As1 In1 [F-43m], Mn_In at the ISF on the (111) plane, charge -1
functional: r²SCAN (VASP)
magnetic moment of Mn at the site nearest the fault plane: 4.28 μ_B
magnetic moment of the manganese atom at a site remote from the fault plane: 4.28 μ_B

C1 Nb1 [Fm-3m], Mn diffusion by exchange with a vacancy, on Nb's site, paired with a vacancy of Nb
functional: optB86b-vdW on r²SCAN geometries
μ(Mn) in the lowest-energy state: 2.39 μ_B

IrSi [Pnma], Mn migration by the interstitial mechanism, axes b < a < c
functional: RPBE on r²SCAN geometries
μ(Mn) in the lowest-energy state: 1.93 μ_B